Calculated properties

Q: What does DFT (PBEsol) give for BaAuZn2Ga (#107)?
A: The elastic constant C33 is 85.50 GPa, the elastic constant C44 is 24.04 GPa, the Poisson's ratio (Hill average) is 0.384, the longitudinal speed of sound in a polycrystal is 3.188 km/s, the transverse speed of sound in a polycrystal is 1.384 km/s and the elastic Debye temperature is 167.3 K.

Task: estimate the DFT (PBEsol) result for ZrCu2Pb (#194) (in the ZrCu2Sn lattice).
Answer: density of states within about 0.2 eV of the Fermi level 0.283 states/eV per atom

Q: What does DD-RSH-CAM give for MgSiO3 post-perovskite (#63) (-1.2% strain applied along the [100] axis)?
A: The calculated band gap is 9.2 eV.
In experiments on unstrained MgSiO3 (enstatite, Pbca), the band gap is 8.8 eV (300 K, normal-incidence specular reflectance).

Q: What does DFT-LDA give for VPt7 (#225) (under an applied pressure of 8 GPa)?
A: The calculated band gap is 0.0 eV.

Task: estimate the PBEsol+DMFT result for Hf2Mn3Ga (#166) (under an applied pressure of 20 GPa).
Answer: largest lasting moment of a d shell in the paramagnet 0.468 μB, largest instantaneous moment of a d shell 2.017 μB and mass enhancement of the quasiparticles 1.456

Task: estimate the PET-OMat-S (machine-learned potential) result for MgZr4InC2 (#187).
Answer: formation energy -0.6 eV per atom

Q: What does DFT (PBEsol) give for cubic perovskite SrVO3 (applied [110]–[001] shear of +2.25%)?
A: The density of states within about 0.2 eV of the Fermi level is 0.322 states/eV per atom.

Q: What does r2SCAN meta-GGA give for Li2Lu2Pd2SiGe (#160)?
A: The lattice constant a is 4.501 Å, the lattice constant c is 22.04 Å, the density is 8.726 g/cm³ and the mean distance to the nearest neighbour is 2.730 Å.

Q: What does HSEsol+SOC give for HfRh4Cu2Si (#123)?
A: The density of states within about 0.2 eV of the Fermi level is 0.312 states/eV per atom.

Task: estimate the DFT (PBEsol) result for Zr6PdBi2 (#189).
Answer: elastic constant C33 165.7 GPa, elastic constant C44 71.10 GPa, Poisson's ratio (Hill average) 0.285, longitudinal speed of sound in a polycrystal 4.662 km/s, transverse speed of sound in a polycrystal 2.555 km/s and elastic Debye temperature 302.3 K

Q: What does HSE06 hybrid DFT give for Ge6SnSi3C6 (#6)?
A: The calculated smallest direct gap is 0.923 eV.

Q: What does DFT (PBEsol) give for CoHgF2 (#166) (tetrahedral magnetic structure)?
A: The magnetic moment is 0.0 μB per atom.